DFT results

At the ωB97M-V//ωB97X-D3(BJ) level, the gas-phase dissociation CHF=CH⁺ (rearranged) → C2HF + H⁺ (parent molecule: 2-fluorovinyl radical) (remark: not checked against measurements) shows a 0 K dissociation energy of 6.97 eV.
According to optB88-vdW//rev-vdW-DF2, the reaction step from Al(CH3)3Cl* and MoCl4* to Al(CH3)2Cl* and Mo(CH3)Cl4* on the Mo(321) facet (remark: the same calculation in rev-vdW-DF2 missed its lab check; the barrier may be far too high, as the path may not begin at the reactant's lowest pose; only an estimate, as no saddle converged; further bonds break past the saddle) has a barrier height from the separately adsorbed reactants of 1.46 eV.
At the rev-vdW-DF2 with HSE06 band edges level, Bi_Te in hexagonal MoTe2 (using elemental reference phases for the atomic chemical potentials) (remark: not checked against measurements) shows an E_form (EF at midgap) of 1.17 eV and a favored charge state for the Fermi level at the gap center of -1 e.
According to HSE06, Ta on Si's site in 4H-SiC (P63mc) (on the 2a site with 4 C neighbours at a mean 1.88 Å) has a minimum Ta–C interatomic distance in charge state +1 of 2.01 Å, a displacement of Ta from the lattice site in charge state +1 of 0.05 Å, a minimum Ta–C interatomic distance in charge state 0 of 2.02 Å, a displacement of Ta from the lattice site in charge state 0 of 0.17 Å, a minimum Ta–C interatomic distance in charge state -1 of 2.06 Å and a displacement of Ta from the lattice site in charge state -1 of 0.30 Å.
At the r2SCAN+rVV10//rev-vdW-DF2 level, the reaction WOI4* → WOI3* + I* on Si-terminated tetragonal WSi2(112) (remark: the same calculation in rev-vdW-DF2 missed its lab check; the surface itself rearranges) shows a reaction barrier measured from the adsorbed reactant of 0.17 eV and an Ea,app (from the gas-phase reactant) of -3.94 eV.
At the r2SCAN with HSE06 band edges level, As_In in bixbyite In2O3 (at the 8a Wyckoff position with 6 O nearest neighbours, average distance 2.18 Å) (remark: a lower state may be missing; a further charge may be stable) shows an upper limit of the stable charge-state range of 2 e and a minimum stable charge state of 1 e.
At the transition-state theory on r2SCAN+rVV10 level, the reaction [CO2]H* + RuO4 → [CO2]ORuO2(OH)* at a full inhibitor layer of HCOOH (bound by HCOOH → CHO2* + ½ H2; 5.6 per nm²) on bare TiN(100) surface (supercell area 1.78 nm², p_gas = 10 Pa) (remark: not checked against measurements; its electronic state is in doubt; the adsorbed precursor is ionized, so this holds only at about one per cell; with estimated vibrations) shows a log₁₀ of the net reaction rate per surface site (s⁻¹) at 150 °C, side reactions ignored of 4.3, a log₁₀ of the net reaction rate per surface site (s⁻¹) at 250 °C, side reactions ignored of 4.1 and a log₁₀ of the net reaction rate per surface site (s⁻¹) at 350 °C, side reactions ignored of 3.6.
At the HISS level, W_Hf in m-HfO2 (N↑ − N↓ equivalent to 2 μB at q = -2 and 1 μB at q = -3, higher-lying local minimum at q = -3) (remark: one charge is never the lowest (negative U); the same atoms are lower as another defect; such barriers missed their lab check, and real ones can be far lower) shows a classical electron capture barrier at charge -2 from the configuration coordinate diagram of 0.27 eV.
At the PBEsol on HSE06 geometries level, Co_Ga in InGaZnO4 (P2/m) (Ga and Zn ordered in rows, charge 0, spin 2, about Cs symmetry, nucleus: In with 6 O at 2.16 to 2.24 Å, 3.66 Å from the atom with the most spin) (remark: the isotropic part lacks core polarization) shows a Fermi contact hyperfine parameter a of ¹¹⁵In of -0.28 MHz and an anisotropic ¹¹⁵In hyperfine interaction constant b (A∥ = a + 2b) of 0.49 MHz.
At the PBE0-D3(BJ) level, the gas-phase reaction GeH3(OH) → GeH3 + OH shows a Ge-O bond length to the leaving ligand in the reactant of 1.780 Å, a total bond order to the leaving ligand (Wiberg-Mayer analysis) of 0.81, a k_rel (relaxed force constant) of the bond undergoing dissociation of 380 N/m, a net Bader charge on the leaving group in the reactant of -0.64 e and a vertical bond dissociation energy, electronic energy only of 417 kJ/mol.
At the harmonic transition-state theory on r2SCAN+rVV10//rev-vdW-DF2 level, the elementary step Al(CH3CH(CH2)CH3)I* → CH3CH(CH2)CH3* + AlI* on Al3Ta(110) (Al termination) (remark: the same calculation in rev-vdW-DF2 missed its lab check on barriers; the surface itself rearranges) shows a log10 kb (s⁻¹ per site, unit coverages) at 300 °C of 12.9.
According to r2SCAN+rVV10, a 4-layer stack of MoS2 in AbA BcB AbA BcB stacking (sites lettered from the bottom, anions in capitals, doped by two symmetric gates, carriers at 300 K, atoms held fixed, steps are vacuum above minus below, each extrapolated to the plane midway between the outermost atoms) (remark: this method missed its lab check) has a potential step at an electron density of 3×10¹³ cm⁻² of -14.5 mV.
At the HSE06 on r2SCAN geometries level, an In atom (bonded to 6 O at 2.09 to 2.44 Å) in amorphous In-Ga-Zn-O (In:Ga:Zn = 5:1:6) (no defects, quench #2) (remark: such values missed their lab check, which had only other elements; a learned potential made the glass; the sign means little, as η is near 1) shows a quadrupole coupling constant C_Q of ¹¹⁵In of 233 MHz.
At the r2SCAN ΔSCF on r2SCAN+rVV10 geometries level, an N atom (bonded to 2 C and Hf) of intact adsorbed Hf(NMe2)4 on bare MgO(100) (coverage 0.71 per nm²) (remark: not checked against measurements) shows a N 1s core-electron binding energy shift (ΔCEBE) relative to N coordinated by 2 C and one Hf in the free TDMAH molecule of -1.03 eV, a N 1s core-level shift in the initial-state approximation, referenced to N bonded to 2 C and Hf in gas-phase Hf[N(CH3)2]4 of -0.29 eV and a N 1s final-state shift referenced to N bonded to 2 C and Hf in gaseous TDMAHf of -0.74 eV.
At the r2SCAN with HSE06 band edges level, Si_i in HfZrO4 (P-1) (alloy with ordered site occupancies) (remark: a lower state may be missing; an unsure finite-size correction; the host's gap may be too narrow) shows an E(+4/+2) - E_VBM of 3.50 eV and an E_CBM - E(+4/+2) of 1.88 eV.
According to ωB97X-D3(BJ), gaseous SnF2I⁺ (singlet, cation of: difluoroiodotin) has a net Hirshfeld charge on the Sn atom of 1.03 e, a Hirshfeld partial charge on each fluorine atom of -0.18 e and a net Hirshfeld charge on the I atom of 0.33 e.
According to PBEsol on HSE06 geometries, the In_Si–Fe_i pair in diamond cubic Si (Fd-3m) (charge +1, spin 2, about Cs symmetry, nucleus: Si with 3 Si at 2.34 to 2.38 Å, 1 Fe at 2.41 Å and 1 In at 2.65 Å, 2.41 Å from the atom with the most spin, mean of 2 alike) (remark: another electronic state than HSE06's; not a gapped ground state in this method) has a spin density integrated over the atom's Voronoi cell of 0.147 electrons.
At the r2SCAN level, the 180° domain wall on (11-20) in R3c LiTaO3 (the Y wall, at +1% biaxial strain across the polar axis) (remark: not checked against measurements) shows a domain wall formation energy per unit area of 77.5 mJ/m², a domain-wall migration barrier per unit area of 19.8 mJ/m² and a difference in polarization between the domains on either side of the wall of 117.7 μC/cm2.
According to r2SCAN+rVV10, monoclinic P21/c Hf0.5Zr0.5O2 co-doped with Gd (6.25%) and Ta (6.25%) on the cation sublattice (fully relaxed Hf14Zr14Gd2Ta2O64 supercell, one special quasi-random structure) has a Born effective charge Z* of Gd (average) of 4.01 e, a Born effective charge Z* of Hf (average) of 5.19 e, a Born effective charge Z* of Zr (average) of 5.28 e, a Born effective charge Z* of Ta (average) of 6.27 e and a Born effective charge Z* of O (average) of -2.61 e.
According to ωB97M-V//ωB97X-D3(BJ), the reaction InCl(OH)(g) + e⁻ → InCl(g) + OH⁻(g) (remark: not checked against measurements) has a thermochemical onset at 0 K of -0.09 eV.
According to CCSD(T)//ωB97X-D3(BJ), gaseous Ru(dmbd) (name: (2,3-dimethylbutadiene)ruthenium) (remark: not checked against measurements) has a vertical IE of 6.33 eV, an adiabatic ionisation potential (AIP) of 6.21 eV, a VEA of 0.43 eV, an adiabatic electron affinity (AEA) of 0.47 eV and a vertical detachment energy of the anion of 0.45 eV.
According to ωB97M-V//ωB97X-D3(BJ), gaseous ReI4 (name: rhenium tetraiodide) has a Re 5d character of the vertically ionized orbital of 50 %, an I 5p character of the vertically ionized orbital of 46 % and an RMS radius of the orbital vacated by vertical ionization of 2.2 Å.
At the HSE06 on r2SCAN geometries level, an O atom (bonded to 1 In and 2 Zn; to 1 In and 3 Zn without the defect; 3.58 Å from the defect) at an O vacancy (charge 0; the missing O was bonded to 1 Ga and 3 Zn; nearest metals Zn at 1.5 Å, Zn at 1.6 Å, Zn at 1.9 Å, Ga at 2.6 Å and Zn at 3.1 Å) in amorphous In-Ga-Zn oxide (In:Ga:Zn = 1:3:6) (remark: such values missed their lab check; a learned potential made the glass; includes a lasting rearrangement of the glass) shows a C_Q(¹⁷O) of 4.41 MHz.
At the rev-vdW-DF2 level, atomic H adsorbed on Rh(111) precovered with 6.0 O per nm² (1.01 nm² cell) shows a net QTAIM charge on the adsorbate of -0.12 e, a work function shift upon adsorption of 0.00 eV and a highest harmonic wavenumber of the adsorbate of 1147 cm^-1.
According to rev-vdW-DF2, the band of the skeletal bend at N bonded to two C and Si (mixed with the skeletal bend at Si bonded to two C, N and O; one mode per cell) at the reacting site after the step O-H* + SiMe2(NMe2)2 → O-SiMe2(NMe2)* + HNMe2 on α-cristobalite SiO2(101) with 4.9 single silanols per nm² (1.6 nm² cell) (remark: such values missed their lab check in r2SCAN+rVV10; the product may have lower forms; less sure, as it couples to atoms that were held) has an ω_harm of 410 cm^-1.
At the scalar-relativistic ωB97M-V level, a free pair of neutral cadmium and xenon atoms (ΔE = E_pair − ΣE_atom, lowest electronic state identified) (remark: not checked against measurements) shows an interaction potential at an internuclear distance of 0.8 Å of 740.0 eV, an interaction potential at an internuclear distance of 0.9 Å of 473.9 eV, an interaction potential at an internuclear distance of 1 Å of 301.6 eV, an interaction potential at an internuclear distance of 1.1 Å of 193.9 eV, an interaction potential at an internuclear distance of 1.2 Å of 127.0 eV and an interaction potential at an internuclear distance of 1.3 Å of 85.04 eV.
According to RPBE, breithauptite (NiSb) (P63/mmc) (remark: not checked against measurements) has an a-axis Drude plasma energy squared of 38.4 eV² and a squared Drude plasma frequency (ħω_p)² along c of 32.9 eV².
At the r2SCAN level, an O atom (bonded to 3 In; 2.86 Å from the defect) at an O vacancy (charge +2; the missing O was bonded to 2 In and 1 Ga; nearest metals In at 2.2 Å, Ga at 2.3 Å, In at 2.6 Å, In at 3.0 Å and Ga at 3.4 Å) in amorphous In-Ga-Zn-O (In:Ga:Zn = 3:2:1) (remark: not checked against measurements; a learned potential made the glass; without the cell's charged background, about 0.2 eV higher per unit of positive charge; with the core hole its sign may differ) shows a ΔEB(O 1s, initial state) with respect to the pristine-film O average of 0.36 eV and an initial-state O 1s core-level binding energy shift relative to the same atom in the defect-free structure of 0.39 eV.
According to optB88-vdW//rev-vdW-DF2, the (10-11) WAl5 surface (P6322) (outer planes as cut: Al/Al/Al/Al at depths of 0.0/0.3/0.6/0.9 Å, number 2 by rising energy of 2 such terminations, which differ deeper down) (remark: not checked against measurements) has a surface energy σ (at mid-range chemical potentials) of 1.48 J m-2.
At the RPBE level, interstitial N in W (Im-3m) (remark: not checked against measurements) shows a formation energy above that of the most favorable N site of 0.00 eV.
At the harmonic transition-state theory on optB88-vdW//rev-vdW-DF2 level, the reaction MoCp2* → Mo(cyclo[CCHCHCHCH])(Cp)* + H* on Si-terminated Mo3Si(110) (remark: the same calculation in rev-vdW-DF2 missed its lab check on barriers) shows a log10 of the forward rate coefficient in s⁻¹ at 200 °C of 10.5, a log10 of the forward rate coefficient in s⁻¹ at 300 °C of 11.1, a log10 of the forward rate coefficient in s⁻¹ at 400 °C of 11.5 and a log10 kb (s⁻¹ per site, unit coverages) at 300 °C of 3.6.
According to rev-vdW-DF2, the reaction Co(iPr-dad)2(g) + 1/3 Si3H8(g) → CoSi(s) + 2 CH3CH(CH3)NCCHNC(CH3)CH3(g) + 10/3 H2(g) (iPr-dad: 1,4-diisopropyl-1,4-diazabutadiene) (remark: this method missed its lab check, putting depositions too far uphill) has a ZPE-uncorrected reaction energy (electronic energies only) of 2.22 eV, a ΔG at 200 °C with each gas at 1 bar of -1.22 eV, a ΔG at 300 °C with each gas at 1 bar of -1.82 eV and a ΔG at 400 °C with each gas at 1 bar of -2.42 eV.